Simulation summary

[r²SCAN+rVV10] orthorhombic Pd3AlPb2Br2 [Imm2, orthorhombic] (remark: doubtful: it includes the strain energy of another functional's geometry): E_form = -0.4 eV per atom
[revPBE] cubic Li2PdAl [F-43m, cubic]: E_form = -0.5 eV per atom
[LDA] tetragonal Y2CoGa8 [P4/mmm, tetragonal] (remark: doubtful: it includes the strain energy of another functional's geometry): E_form = -0.5 eV per atom
[PBEsol] hexagonal ordered Mo0.5W0.5Co3 [P-6m2, hexagonal]: E_form = -0.1 eV per atom
[PBE] orthorhombic Mg5ZnSe6 [Cmmm, orthorhombic] (remark: doubtful: it includes the strain energy of another functional's geometry): E_form = -1.1 eV per atom
[PBE] tetragonal LiAgPbN2 [P-4m2, tetragonal]: E_form = 0.7 eV per atom
[LDA] hexagonal AlBNP [P-6m2, hexagonal]: E_form = -0.6 eV per atom
[optB86b-vdW] tetragonal AlNbO4 [P-4m2, tetragonal] (remark: doubtful: it includes the strain energy of another functional's geometry): E_form = -2.8 eV per atom
[SevenNet-0 (machine-learned potential)] trigonal Hf2Sn2PtTe10 [P3m1, trigonal] (remark: doubtful: it includes the strain energy of another functional's geometry): E_form = -0.5 eV per atom
[PBE] trigonal ordered MoSe0.5Te1.5 [P3m1, trigonal] (remark: doubtful: it includes the strain energy of another functional's geometry): E_form = -0.4 eV per atom
[PBE] tetragonal CuNiSn [I4/mmm, tetragonal]: E_form = -0.1 eV per atom
[LDA] rhombohedral TiNbN2 [R-3m, rhombohedral] (remark: doubtful: it includes the strain energy of another functional's geometry): E_form = -1.8 eV per atom
[r²SCAN+rVV10] orthorhombic Hf3Zr4Si [Pmm2, orthorhombic] (remark: doubtful: it includes the strain energy of another functional's geometry): E_form = -0.1 eV per atom
[PET-OMat-S (machine-learned potential)] orthorhombic MnFePd3Co3 [Amm2, orthorhombic]: E_form = 0.0 eV per atom
[SevenNet-l3i5 (machine-learned potential)] cubic Fe2AuGa [Fm-3m, cubic]: E_form = 0.1 eV per atom
[PBE] cubic Ag2CoPb [Fm-3m, cubic] (remark: not the ground state): E_form = 0.5 eV per atom